First-principles data

PBE+D3 run on AlInC [F-43m, No. 216] finished: total density of states (TDOS) at E_F = 0.292 states/eV per atom